DFT results

crystal & symmetry & system & method & remark & result \\
\hline
BN adsorbed on the Ir(211) surface & - & - & rev-vdW-DF2 & - & Bader charge on the adsorbate (net) -0.33 e; adsorption-induced work function change at a coverage of one adsorbate per 1.09 nm² 0.06 eV; top harmonic vibrational frequency of the adsorbed species 1031 1/cm \\
InGaZnO$_4$ in the amorphous state & - & Ga atom (bonded to 4 O and 1 H; to 5 O without the defect; 1.82 Å from the defect) at an O vacancy holding two H (charge 0; as two H on metals; the missing O was bonded to 1 In and 2 Ga; nearest metals Ga at 2.0 Å, Ga at 2.0 Å, In at 2.4 Å, Zn at 2.9 Å and Zn at 3.0 Å) & HSE06 on r2SCAN geometries & such values missed their lab check; a learned potential made the glass & ⁷¹Ga quadrupolar coupling constant C_Q 16.7 MHz \\
α-quartz silica & P3$_2$21 & carbon–nitrogen defect pair (C$_\text{Si}$–N$_\text{O}$), charge 0, spin 1/2, about C1 symmetry, nucleus: Si with 3 O at 1.61 to 1.62 Å and 1 N at 1.74 Å, 1.74 Å from the atom with the most spin & DD-PBE0 on HSE06 geometries & - & Voronoi spin population of the atom 0.009 electrons \\
reaction Pt(acac)* + H* → Pt* + Hacac* on PtSi(011) & - & Hacac: acetylacetone (enol), acac: acetylacetonate & non-spin-polarized r2SCAN+rVV10//rev-vdW-DF2 & the same calculation in rev-vdW-DF2 missed its lab check; these minima needn't be the lowest & activation barrier of the forward step, referenced to the local minimum just before the saddle point 1.500 eV; reverse reaction barrier, E$_b$,rev, from the minimum reached by downhill relaxation from the TS to the product side 0.276 eV \\
reaction Ru(tmm)(CO)3* → Ru(tmm)(CO)2* + CO* on Ru(0001) precovered with 3.1 tmm per nm² & - & 1.59 nm² cell, tmm: trimethylenemethane & rev-vdW-DF2 & this method missed its lab check on clean surfaces' barriers; getting through the layer probably has a higher barrier; it binds differently on the clean surface; the clean surface's value is doubtful & E$_{TS}$(covered) − E$_{TS}$(clean), both relative to the gas phase 3.62 eV \\
(0001) surface of β-Si$_3$N$_4$ covered by 6.0 NH$_2$ and 6.0 NH per nm² & - & reaction N-AlMeCl* + NH3 → N-AlCl(NH2)* + CH4 (co-reactant's ligand exchange; following N-H* + AlMe2Cl → N-AlMeCl* + CH4; the grafted Al is bonded to one N and two NH2 of the surface), periodic surface cell, 1.50 nm² & transition-state theory on rev-vdW-DF2//r2SCAN+rVV10 & r2SCAN+rVV10 missed its lab check on barriers & log10 of the rate in s⁻¹ per unoccupied site for gas-phase reactant at 1 Torr crossing the barrier at 100 °C -9.5; log10 of the rate in s⁻¹ per unoccupied site for gas-phase reactant at 1 Torr crossing the barrier at 200 °C -6.7; log10 of the rate in s⁻¹ per unoccupied site for gas-phase reactant at 1 Torr crossing the barrier at 300 °C -4.9; log10 of the rate in s⁻¹ per unoccupied site for gas-phase reactant at 1 Torr crossing the barrier at 400 °C -3.6; log10 of the rate coefficient in s⁻¹ for crossing the barrier out of the adsorbed state at 100 °C -4.3; log10 of the rate coefficient in s⁻¹ for crossing the barrier out of the adsorbed state at 200 °C -0.7 \\
Mo(110) with 3.6 O/nm² on the terrace & - & etch step *MoO + *O → MoO2(g) (the Mo is an adatom, and takes O from the terrace), 1.12 nm^2 surface supercell & r2SCAN+rVV10 & not checked against measurements; the open-shell product is less sure & energy change of reaction through to fully separated products 6.44 eV; product desorption energy 6.60 eV \\
reaction Al(hfac)(CH3)2* → Al(CH3)2* + hfac* on Al-terminated θ-CuAl2(001) & - & hfac: hexafluoroacetylacetonate & rev-vdW-DF2 & this method missed its lab check & activation barrier relative to the adsorbed reactant 0.74 eV; E$_{TS}$ relative to the gas-phase reactant -1.75 eV \\
uncoated TiN(100) substrate & - & ordered monolayer of the thiol C11H24S (R-SH → RS* + ½ H2, R = undecyl), 2-molecule cell, 3.2 molecules/nm² & BEEF-vdW on rev-vdW-DF2 geometries & not checked against measurements & reaction energy per molecule relative to the uncoated surface and gas-phase molecules (negative = favorable) -1.60 eV; bare-substrate work function 3.14 eV \\
4H-silicon carbide & - & arsenic–vacancy defect pair (As$_\text{Si}$–V$_\text{C}$), 4H polytype, charge 0, spin 1/2, on the hexagonal site of Si and the quasi-cubic site of C, about Cs symmetry, nucleus: C with 4 Si at 1.88 to 1.89 Å, 1.88 Å from the atom with the most spin & DD-PBE0 on HSE06 geometries & - & isotropic HFCC for ¹³C 32.1 MHz; b(¹³C) (where A∥ = a + 2b) 3.90 MHz; Voronoi spin population of the atom 0.044 electrons \\
indium zinc oxide (amorphous, 2 In per 1 Zn) & - & In atom (bonded to 5 O; 3.00 Å from the defect) at an O vacancy (charge 0; the missing O was bonded to 3 In and 1 Zn; nearest metals In at 1.7 Å, Zn at 1.8 Å, In at 2.2 Å, In at 3.0 Å and In at 3.3 Å) & DFT-r2SCAN & not checked against measurements; a learned potential made the glass; it may ionize in a larger cell; with the core hole its sign may differ & initial-state In 1s core-level shift (CLS) from the mean In binding energy in the defect-free film 0.24 eV; In 1s binding energy shift without final-state effects, relative to the same atom in the absence of the defect 0.36 eV \\
gas-phase dissociation AlCl(OtBu)⁺ (rearranged) → Al(OtBu)⁺ + Cl & - & - & ωB97M-V//ωB97X-D3(BJ) & not checked against measurements & ΔE$_{diss}$(0 K) 4.60 eV \\
amorphous HfO$_2$ surface with an OH density of 6.7 nm⁻² & - & (cyclopentadienyl)tris(dimethylamido)hafnium adsorbed on a full inhibitor layer of 3-hexyne (bound by hexyne + H* → C6H11*; 2.5 per nm²), less one molecule per cell,, 1.19 nm² slab cell, gas phase at 10 Pa & transition-state theory on optB88-vdW//r2SCAN+rVV10 & not checked against measurements; one patch of a glass that a learned potential made; with estimated vibrations & base-10 logarithm of the equilibrium fractional coverage of the intact adsorbate at 250 °C, without reactions -2.6 \\
Si dangling bond back-bonded to three N atoms near the interface of Si$_3$N$_4$ on the polar faces of GaN & - & 1.0 Å into the amorphous Si3N4 from interface 2, the N face, (000-1), of GaN against Si3N4, total charge 0, reaction: Si• + H2O → Si-OH + H & HISS & one path at one site in one model; the released atom ends up bonded, not free; not checked against measurements & initial-state energy, E$_{IS}$, with the lone neutral dangling bond and H$_2$O in the gas phase as the energy zero 0.61 eV; apparent activation energy relative to the separated neutral dangling bond and gas-phase H$_2$O 1.15 eV \\
gas-phase dissociative electron attachment e⁻ + InMe2I → InMe2⁻ + I & - & - & PBE0-D3(BJ)//ωB97X-D3(BJ) & not checked against measurements & thermodynamic threshold (T = 0 K) 2.04 eV \\
N2O adsorbed on fluorinated α-Al2O3(0001), with 15.3 bridging F per nm² & - & coverage 0.73 per nm², intact & rev-vdW-DF2//r2SCAN+rVV10 & not checked against measurements & E$_{ad}$ (negative values indicate attraction to the surface) -0.14 eV \\
monoclinic ZrO2 & P21/c & Si on Zr's site, charge +1, spin 1/2, about C1 symmetry, nucleus: O with 2 Zr at 2.08 to 2.12 Å and 1 O at 2.38 Å, with the most spin & r2SCAN on HSE06 geometries & - & ¹⁷O quadrupole coupling constant -12.4 MHz; Voronoi spin population of the atom 0.757 electrons \\
an O vacancy in amorphous In-Ga-Zn oxide (In:Ga:Zn = 3:1:2) & - & mean over O sites bonded to 1 In + 2 Ga & DFT-r2SCAN & a learned potential made the glass; not checked against measurements & ΔE$_{site}$ relative to the average oxygen site (charge +2) 0.31 eV \\
single K atom on free-standing graphene with a mono-H-terminated divacancy (4 rim atoms, one H each) & - & - & r2SCAN+rVV10 & this method missed its lab check & −ΔE$_{ads}$ at the most stable site, relative to the free atom 1.57 eV; E$_{TS}$ − E$_{free}$ atom for penetration through the sheet 3.13 eV; energy relative to bulk K at its deepest site -0.65 eV; saddle-point energy for K permeation through the sheet, relative to bulk K 4.05 eV; energy of the most strongly bound site measured from the adatom state on the pristine sheet -0.12 eV; E$_{TS}$ for penetration vs. adatom on the pristine sheet 4.59 eV \\
phosphosilicate glass (P/Si molar ratio 0.125, simulated as Si$_{32}$P$_4$O$_{74}$) & - & reaction P=O + NH3 → P(NH2)-OH of one molecule with one P=O bond, at one 1.45 Å bond picked for a low transition state and for a low product, with the attacked P bonded to 4 O, and the double bond's O to 1 P & PBE0-D3(BJ) on r2SCAN+rVV10 geometries & barely checked against measurements; the glass is a bond-switching model; other bonds change too; probably about 0.2 eV too low, to judge by coupled cluster on molecules; includes the molecule's move from another atom, where it may react more easily & E$_{act}$ with respect to the molecule's most favorable state next to the bond 2.01 eV \\
near-interface oxygen vacancy in a-HfO$_2$/a-InGa$_3$Zn$_2$O$_8$ & - & site in the amorphous HfO$_2$ film, 5.8 Å off interface 1, CN = 4 (Hf) & DFT-HSE06 & one site in one model & integrated spin density in charge state +2 0.00 μB; d(Hf–Hf), shortest across the vacancy in the +2 charge state 3.88 Å \\
gallium zinc oxide (amorphous, 1 Ga per 5 Zn) & - & Zn atom (bonded to 3 O; to 4 O without the defect; 1.52 Å from the defect) at an O vacancy (charge 0; the missing O was bonded to 4 Zn; nearest metals Zn at 1.5 Å, Zn at 1.6 Å, Zn at 2.3 Å, Zn at 2.4 Å and Zn at 3.6 Å) & LAK on r2SCAN geometries & such values missed their lab check; a learned potential made the glass & ⁶⁷Zn C_Q -11.7 MHz \\
the reaction Al(CH3CH(CH2)CH3)3* + NiCl2* → Al(CH3CH(CH2)CH3)3Cl* + NiCl* on Al/Ni-terminated NiAl(110) & - & - & harmonic transition-state theory on r2SCAN+rVV10//rev-vdW-DF2 & the same calculation in rev-vdW-DF2 missed its lab check on barriers; DFT didn't follow the whole path & log10(k$_f$/s⁻¹) at 200 °C, per site at unit coverages 4.8; log10(k$_f$/s⁻¹) at 300 °C, per site at unit coverages 6.2; log10(k$_f$/s⁻¹) at 400 °C, per site at unit coverages 7.2; base-10 logarithm of the per-site reverse rate constant in s⁻¹ at 300 °C and unit coverages 9.7 \\
diamond cubic silicon & - & nitrogen–oxygen defect pair (N$_\text{Si}$–O$_\text{i}$), charge 0, spin 1/2, about C1 symmetry, nucleus: Si with 4 Si at 2.35 to 2.36 Å, 3.72 Å from the atom with the most spin & DFT-HSE06 & the isotropic part lacks core polarization & ²⁹Si A-tensor principal component of least magnitude -29.4 MHz; ²⁹Si principal hyperfine coupling constant (intermediate in magnitude) -30.8 MHz; largest-magnitude principal value of the ²⁹Si hyperfine tensor -42.2 MHz \\
dissociation of adsorbed CH$_2$CC to adsorbed CH$_2$ and C2 on N-terminated ε-TaN(10$\bar{1}$1) & - & - & harmonic transition-state theory on r2SCAN+rVV10//rev-vdW-DF2 & the same calculation in rev-vdW-DF2 missed its lab check on barriers & log10 of the forward rate coefficient in s⁻¹ at 200 °C -1.1; log10 of the forward rate coefficient in s⁻¹ at 300 °C 1.5; log10 of the forward rate coefficient in s⁻¹ at 400 °C 3.3; base-10 logarithm of the per-site reverse rate constant in s⁻¹ at 300 °C and unit coverages -0.5 \\
the aqueous cleavage of the Si-C bond of Si(OH)3-CH2OH (a cluster model of a low-k film, as made or after a plasma) by water & - & 3 further explicit waters, in pure water, associative path & ωB97M-V/C-PCM//B3LYP-D4 & this method missed its lab check & overall free-energy barrier ΔG‡ (25 °C, largest climb from the reactants or any earlier minimum) 166.4 kJ/mol; log₁₀(k$_{TST}$/s⁻¹) per bond (pure H₂O, 25 °C) -16.4 \\
hydrogen transfer to the surface (Si$_2$H$_6$* → SiH$_3$SiH$_2$* + H*) on Si-terminated CoSi$_2$(111) with an initial Si adatom density of 16.1 nm⁻² & - & cell cross-section 1.12 nm^2 & r2SCAN+rVV10//rev-vdW-DF2 & the same calculation in rev-vdW-DF2 missed its lab check on clean surfaces' barriers & activation barrier relative to the adsorbed reactant 0.49 eV; activation energy of the reverse reaction from the separately adsorbed products 1.66 eV; E$_{TS}$ relative to the gas-phase reactant 0.15 eV \\
beta-Ga2O3 & C2/m & C on O's site next to Cl on O's site, in its lowest form at each charge & DFT-r2SCAN & its two charges lie on unlike sites or axes; not checked against measurements & (+1/-1) thermodynamic transition level above the valence band edge 2.32 eV; pressure dependence of the (+1/-1) level above E$_V$, d(E$_T$ − E$_V$)/dP 14 meV/GPa; d(E$_C$ − E$_T$)/dp, +1/-1 level 31 meV/GPa \\
adsorbed Au cluster of size n = 2 on Co(0001) & - & most stable isomer lying flat on the surface & RPBE & - & r$_{min}$(Au-Au) within the cluster 2.95 Å; nearest-neighbour distance to surface Co 2.61 Å; net Bader charge of the cluster -0.61 e; net spin magnetization of the cluster by Hirshfeld partitioning 0.2 μB; cluster adhesion energy referenced to the unrelaxed gas-phase cluster in its supported shape (positive means bound) 3.56 eV \\
amorphous In-Ga oxide (In:Ga = 1:2) & - & O atom (bonded to 1 In and 2 Ga at 1.80 to 2.09 Å), defect-free, quenched sample 1 & HSE06 on r2SCAN geometries & such values missed their lab check; a learned potential made the glass & ¹⁷O quadrupole coupling constant (C_Q) 5.95 MHz \\
a free-standing (010) film of 6 cation layers cut from polar orthorhombic (Pca21) Hf0.5Zr0.5O2 & - & polar axis c, Hf and Zr in alternate planes, with 1 H2O taken up on each face per 27 Å² cell & one-shot HSE06 on r2SCAN+rVV10 orbitals and geometries & this method missed its lab check; sensitive to the arrangement of H; the k-mesh can miss a band edge & depth of the bulk valence band maximum below the average of the two surface vacuum levels 7.62 eV \\
SiO$_2$ film on the Si(111) substrate & - & Si atom (bonded to 3 O at 1.61 to 1.66 Å and 1 Si at 2.55 Å; 1.4 Å from the defect's centre; 2.8 Å into the amorphous SiO2 from the interface) at an O vacancy (charge 0; 3.8 Å into the amorphous SiO2 from the interface) in a stack & HSE06 ΔSCF & atoms' shifts narrowly missed their lab check; one small model of the interface; the frozen core made Si's shifts 12% too large in test molecules & E$_B$(Si 2p, with defect) − E$_B$(Si 2p, same atom without defect) -0.52 eV \\